With DFT-LDA, we obtain for the HfCoSi(100) surface (P4/nmm) (t_film = 7.4 Å) a work function of 4.04 eV.

With DFT-LDA, we obtain for the BaAgZn₂(112̄0) surface (R3m) (t_film = 4.5 Å) a work function of 3.10 eV.

Calculations on the PtSbAs(001) surface (P2₁/c) (t_film = 9.4 Å) with HSE06 hybrid DFT yield a work function of 4.95 eV.

Calculations on the (001) surface of Ni8Ga2Sb (C2/m) (10.9 Å film) with HSE06 hybrid DFT yield a work function of 4.45 eV.

Experimentally, AlSb (zincblende, F-43m) has a work function of 4.86 eV. With DFT (PBEsol), we obtain for the AlSb(010) surface (Cm) (t_film = 9.6 Å) a work function of 4.32 eV.

With r2SCAN meta-GGA, we obtain for the Ta₄SiSe₈(001) surface (F4̄3m) (t_film = 15.5 Å) a work function of 4.11 eV.

Calculations on the (101) surface of Sc3ZrPd2 (P4/mmm) (12.6 Å film) with r2SCAN meta-GGA yield a work function of 3.79 eV.

Calculations on the YNi₄P₂(001) surface (P4₂/mnm) (t_film = 3.6 Å) with DFT (PBEsol) yield a work function of 4.20 eV.

Calculations on the Zr₅Ga₃(101) surface (I4/mcm) (t_film = 11.9 Å) with DFT (PBEsol) yield a work function of 3.75 eV.

With r2SCAN meta-GGA, we obtain for the Au₂Ag₈In(001) surface (C2/m) (t_film = 6.2 Å) a work function of 4.35 eV.

With DFT-LDA, we obtain for the Sc₂RuSn(110) surface (P4/mmm) (t_film = 9.1 Å) a work function of 4.18 eV.

With DFT (PBEsol), we obtain for the LaPd₂Sn₂(010) surface (C2/m) (t_film = 3.4 Å) a work function of 4.12 eV.

With DFT-LDA, we obtain for the Ga₂BiSbO₈(100) surface (Cmmm) (t_film = 9.7 Å) a work function of 7.41 eV.

Calculations on the Ag₉Cu(101) surface (P4/m) (t_film = 6.8 Å) with HSE12 (remark: doubtful) yield a work function of 4.01 eV.

Calculations on niobium replacing platinum (site 2 of 2) in a sheet of HfPt₃Se₈ (site fraction 1/9) with DFT (PBEsol) yield a work function of 4.81 eV.

With optB88-vdW, we obtain for the LiNi₂Si(110) surface (Fm3̄m) (t_film = 5.8 Å) a work function of 3.93 eV.

Calculations on the Zr₄CoPt(100) surface (I422) (t_film = 9.7 Å) with DFT-LDA yield a work function of 2.46 eV.

Calculations on the Hf₃Sb(110) surface (I4̄) (t_film = 15.7 Å) with r2SCAN meta-GGA yield a work function of 3.56 eV.

Calculations on the WRhPt(110) surface (Imm2) (t_film = 8.9 Å) with DFT (PBEsol) yield a work function of 5.22 eV.

Calculations on the BaYIn₂(110) surface (P4/mmm) (t_film = 11.0 Å) with DFT-LDA yield a work function of 3.28 eV.

With HISS, we obtain for the Sc₂Ag₃Ga₂(110) surface (Cmmm) (t_film = 12.0 Å) (remark: doubtful: the differences between the cells may be largely numerical noise or rounding) a work function of 3.85 eV.

Calculations on the Ti₃MoNi₂(110) surface (P4/mmm) (t_film = 4.4 Å) with r2SCAN meta-GGA yield a work function of 4.22 eV.

With r²SCAN+SOC, we obtain for the (110) surface of Pt2AuZn3 (P4/mmm) (4.0 Å film) a work function of 4.79 eV.

Calculations on the Hf₂ZnSi(100) surface (P2₁/m) (t_film = 9.9 Å) with HSE06 hybrid DFT yield a work function of 4.39 eV.